Task: estimate the r²SCAN+rVV10 result for an isolated Rh adatom at a close-packed step edge of Mo(110) (remark: the slab's magnetism may be an artefact).
Answer: distance to the nearest Mo atom at the step's foot 2.47 Å, Bader charge at the step's foot -0.74 e and unsigned Hirshfeld atomic spin moment at the foot of the step 0.00 Bohr magnetons